Ca8MgPt2 [C2/m] by DFT-r2SCAN -> average volume per atom 32.1 Å^3/atom
MoTa₂SeS₅ [Cm, no. 8] by r2SCAN+rVV10 -> absolute local spin moment on Mo including SOC 0.13 μ_B
MnSbTe [P3m1, no. 156] by r2SCAN+rVV10 -> unsigned quadrupole coupling constant (QCC) of Sb 162 MHz, highest Sb NQR frequency 48.6 MHz, V_zz at the Te nucleus 11.3 ×10²¹ V/m², asymmetry parameter of the electric field gradient at Te 0.00
CuFe₈Zr₃ [R3m, no. 160] by DFT-r2SCAN -> mean atoms-in-molecules (AIM) charge on Zr 1.40 e, mean atoms-in-molecules (AIM) charge on Fe -0.49 e, mean atoms-in-molecules (AIM) charge on Cu -0.32 e
K4Au2IBr [P2/m] by r2SCAN+rVV10 shifted to the HSE06 gap -> direct absorption onset at α = 1 μm⁻¹ 3.28 eV, theoretical onset–gap separation (E_onset − E_gap) 0.11 eV, direct absorption onset at α = 10 μm⁻¹ 3.48 eV, direct-transition absorption coefficient α(589 nm) 0.00 per μm, limiting efficiency of a 0.5-micrometre-thick solar cell based on the direct absorption spectrum 2.5 %
NdCsTe₂ [R3̄m, no. 166] by r2SCAN+rVV10 (remark: 4f levels left out) -> pressure derivative of the band gap -86.8 meV/GPa, theoretical band gap volume deformation potential 2.55 eV, theoretical a_V (lowest direct gap) 2.55 eV, bulk modulus B 29.3 GPa
Hf2CBi [P63/mmc] by DFT-r2SCAN -> width of the photon-energy range with hyperbolic dispersion 0.00 eV, mean imaginary dielectric constant ε₂ due to interband transitions at wavelengths of 800 to 2500 nm 28
Au₇Cu₅Ba [Imm2, no. 44] by DFT-r2SCAN -> d_NN(Cu–Cu) 2.60 Å, shortest Cu–Au distance 2.62 Å, shortest Ba–Au distance 3.11 Å